First-principles data

Within HSE06 + spin-orbit coupling, p-type carriers in orthorhombic Cs5Nb2S4Cl9 in Immm, no. 71 is found to have an absolute Seebeck coefficient S(T = 300 K) at doping level N = 1e+18 cm⁻³ of 664 μV K⁻¹, an absolute Seebeck coefficient S(T = 300 K) at doping level N = 1e+19 cm⁻³ of 465 μV K⁻¹, an absolute Seebeck coefficient S(T = 300 K) at doping level N = 1e+20 cm⁻³ of 264 μV K⁻¹ and an absolute Seebeck coefficient S(T = 300 K) at doping level N = 1e+21 cm⁻³ of 45 μV K⁻¹.
Within r²SCAN + spin-orbit coupling, electrons in Zn2TiO4 in Imma is found to have an absolute Seebeck coefficient S(T = 300 K) at doping level N = 1e+18 cm⁻³ of -506 μV K⁻¹, an absolute Seebeck coefficient S(T = 300 K) at doping level N = 1e+19 cm⁻³ of -311 μV K⁻¹, an absolute Seebeck coefficient S(T = 300 K) at doping level N = 1e+20 cm⁻³ of -139 μV K⁻¹ and an absolute Seebeck coefficient S(T = 300 K) at doping level N = 1e+21 cm⁻³ of -56 μV K⁻¹.
Within HSE06 + spin-orbit coupling, p-type carriers in Janus SnSeS in P3m1, no. 156 is found to have an absolute Seebeck coefficient S(T = 300 K) at doping level N = 1e+18 cm⁻³ of 533 μV K⁻¹, an absolute Seebeck coefficient S(T = 300 K) at doping level N = 1e+19 cm⁻³ of 340 μV K⁻¹, an absolute Seebeck coefficient S(T = 300 K) at doping level N = 1e+20 cm⁻³ of 180 μV K⁻¹ and an absolute Seebeck coefficient S(T = 300 K) at doping level N = 1e+21 cm⁻³ of 73 μV K⁻¹.
Within r²SCAN + spin-orbit coupling, negative charge carriers (e⁻) in 3R β-copper(I) thiocyanate is found to have an absolute Seebeck coefficient S(T = 300 K) at doping level N = 1e+18 cm⁻³ of -717 μV K⁻¹, an absolute Seebeck coefficient S(T = 300 K) at doping level N = 1e+19 cm⁻³ of -519 μV K⁻¹, an absolute Seebeck coefficient S(T = 300 K) at doping level N = 1e+20 cm⁻³ of -322 μV K⁻¹ and an absolute Seebeck coefficient S(T = 300 K) at doping level N = 1e+21 cm⁻³ of -136 μV K⁻¹.
P-type carriers in monoclinic Cd3O2S in Cc, no. 9 was studied in r²SCAN + spin-orbit coupling (remark: The undoped crystal's own electrons and holes change the coefficient by 10 μV/K or more up to 10¹⁹ per cm³ at 600 K and up to 10²⁰ at 900 K, and the second set's often at heavier doping and lower temperature too. Those values, of which some even have their sign reversed, hang on the gap, and on giving electrons and holes the same relaxation time. r2SCAN usually makes a gap too narrow. HSE06 gives these bands a gap of 1.14 eV), where its absolute Seebeck coefficient S(T = 300 K) at doping level N = 1e+18 cm⁻³ equals 545 μV K⁻¹, its absolute Seebeck coefficient S(T = 300 K) at doping level N = 1e+19 cm⁻³ equals 351 μV K⁻¹, its absolute Seebeck coefficient S(T = 300 K) at doping level N = 1e+20 cm⁻³ equals 181 μV K⁻¹ and its absolute Seebeck coefficient S(T = 300 K) at doping level N = 1e+21 cm⁻³ equals 93 μV K⁻¹.
Negative charge carriers (e⁻) in monoclinic BaSrMgSi2O7 in P21, no. 4 was studied in r²SCAN + spin-orbit coupling, where its absolute Seebeck coefficient S(T = 300 K) at doping level N = 1e+18 cm⁻³ equals -395 μV K⁻¹, its absolute Seebeck coefficient S(T = 300 K) at doping level N = 1e+19 cm⁻³ equals -205 μV K⁻¹ and its absolute Seebeck coefficient S(T = 300 K) at doping level N = 1e+20 cm⁻³ equals -64 μV K⁻¹.
Within r²SCAN + spin-orbit coupling, holes in CaLa2PdO6 in P21/c is found to have an absolute Seebeck coefficient S(T = 300 K) at doping level N = 1e+18 cm⁻³ of 727 μV K⁻¹, an absolute Seebeck coefficient S(T = 300 K) at doping level N = 1e+19 cm⁻³ of 529 μV K⁻¹, an absolute Seebeck coefficient S(T = 300 K) at doping level N = 1e+20 cm⁻³ of 332 μV K⁻¹ and an absolute Seebeck coefficient S(T = 300 K) at doping level N = 1e+21 cm⁻³ of 144 μV K⁻¹.
Holes in Na3TaF8 in C2/c was studied in r²SCAN + spin-orbit coupling (remark: The holes are so heavy that they may hop rather than move in bands, which the calculation assumes), where its absolute Seebeck coefficient S(T = 300 K) at doping level N = 1e+18 cm⁻³ equals 787 μV K⁻¹, its absolute Seebeck coefficient S(T = 300 K) at doping level N = 1e+19 cm⁻³ equals 588 μV K⁻¹, its absolute Seebeck coefficient S(T = 300 K) at doping level N = 1e+20 cm⁻³ equals 390 μV K⁻¹ and its absolute Seebeck coefficient S(T = 300 K) at doping level N = 1e+21 cm⁻³ equals 192 μV K⁻¹.
Within HSE06 + spin-orbit coupling, negative charge carriers (e⁻) in orthorhombic Na2S·5H2O in Cmcm, no. 63 is found to have an absolute Seebeck coefficient S(T = 300 K) at doping level N = 1e+18 cm⁻³ of -384 μV K⁻¹, an absolute Seebeck coefficient S(T = 300 K) at doping level N = 1e+19 cm⁻³ of -195 μV K⁻¹ and an absolute Seebeck coefficient S(T = 300 K) at doping level N = 1e+20 cm⁻³ of -59 μV K⁻¹.
Electrons in CaMgP2Se6 in R3 was studied in HSE06 + spin-orbit coupling, where its absolute Seebeck coefficient S(T = 300 K) at doping level N = 1e+18 cm⁻³ equals -590 μV K⁻¹, its absolute Seebeck coefficient S(T = 300 K) at doping level N = 1e+19 cm⁻³ equals -392 μV K⁻¹, its absolute Seebeck coefficient S(T = 300 K) at doping level N = 1e+20 cm⁻³ equals -198 μV K⁻¹ and its absolute Seebeck coefficient S(T = 300 K) at doping level N = 1e+21 cm⁻³ equals -39 μV K⁻¹.
Within r²SCAN + spin-orbit coupling, p-type carriers in rock-salt cadmium selenide (remark: The undoped crystal's own electrons and holes change the coefficient by 10 μV/K or more up to 10²⁰ per cm³ at 300 K, up to 10²¹ at 600 K and up to 10²¹ at 900 K, and the second set's often at heavier doping and lower temperature too. Those values hang on the overlap, and on giving electrons and holes the same relaxation time. r2SCAN can close a real gap. HSE06 gives these bands a gap of 0.27 eV) is found to have an absolute Seebeck coefficient S(T = 300 K) at doping level N = 1e+18 cm⁻³ of 28 μV K⁻¹, an absolute Seebeck coefficient S(T = 300 K) at doping level N = 1e+19 cm⁻³ of 53 μV K⁻¹, an absolute Seebeck coefficient S(T = 300 K) at doping level N = 1e+20 cm⁻³ of 190 μV K⁻¹ and an absolute Seebeck coefficient S(T = 300 K) at doping level N = 1e+21 cm⁻³ of 132 μV K⁻¹.
Holes in KF in Fm-3m was studied in r²SCAN + spin-orbit coupling (remark: The holes are so heavy that they may hop rather than move in bands, which the calculation assumes), where its absolute Seebeck coefficient S(T = 300 K) at doping level N = 1e+18 cm⁻³ equals 894 μV K⁻¹, its absolute Seebeck coefficient S(T = 300 K) at doping level N = 1e+19 cm⁻³ equals 696 μV K⁻¹, its absolute Seebeck coefficient S(T = 300 K) at doping level N = 1e+20 cm⁻³ equals 498 μV K⁻¹ and its absolute Seebeck coefficient S(T = 300 K) at doping level N = 1e+21 cm⁻³ equals 307 μV K⁻¹.
Within HSE06 + spin-orbit coupling, p-type carriers in tetragonal BaLa2Se4 in I-42d, no. 122 is found to have an absolute Seebeck coefficient S(T = 300 K) at doping level N = 1e+18 cm⁻³ of 506 μV K⁻¹, an absolute Seebeck coefficient S(T = 300 K) at doping level N = 1e+19 cm⁻³ of 316 μV K⁻¹, an absolute Seebeck coefficient S(T = 300 K) at doping level N = 1e+20 cm⁻³ of 174 μV K⁻¹ and an absolute Seebeck coefficient S(T = 300 K) at doping level N = 1e+21 cm⁻³ of 79 μV K⁻¹.
Within HSE06 + spin-orbit coupling, p-type carriers in tetragonal Ag3PSe4 in I-42m, no. 121 is found to have an absolute Seebeck coefficient S(T = 300 K) at doping level N = 1e+18 cm⁻³ of 665 μV K⁻¹, an absolute Seebeck coefficient S(T = 300 K) at doping level N = 1e+19 cm⁻³ of 468 μV K⁻¹, an absolute Seebeck coefficient S(T = 300 K) at doping level N = 1e+20 cm⁻³ of 277 μV K⁻¹ and an absolute Seebeck coefficient S(T = 300 K) at doping level N = 1e+21 cm⁻³ of 115 μV K⁻¹.
Negative charge carriers (e⁻) in orthorhombic bismuthyl nitrate (BiO(NO3)) in Aem2, no. 39 was studied in r²SCAN + spin-orbit coupling, where its absolute Seebeck coefficient S(T = 300 K) at doping level N = 1e+18 cm⁻³ equals -636 μV K⁻¹, its absolute Seebeck coefficient S(T = 300 K) at doping level N = 1e+19 cm⁻³ equals -437 μV K⁻¹, its absolute Seebeck coefficient S(T = 300 K) at doping level N = 1e+20 cm⁻³ equals -240 μV K⁻¹ and its absolute Seebeck coefficient S(T = 300 K) at doping level N = 1e+21 cm⁻³ equals -53 μV K⁻¹.
Holes in β-B2O3 in Cmc21 was studied in r²SCAN + spin-orbit coupling, where its absolute Seebeck coefficient S(T = 300 K) at doping level N = 1e+18 cm⁻³ equals 751 μV K⁻¹, its absolute Seebeck coefficient S(T = 300 K) at doping level N = 1e+19 cm⁻³ equals 553 μV K⁻¹, its absolute Seebeck coefficient S(T = 300 K) at doping level N = 1e+20 cm⁻³ equals 356 μV K⁻¹ and its absolute Seebeck coefficient S(T = 300 K) at doping level N = 1e+21 cm⁻³ equals 172 μV K⁻¹.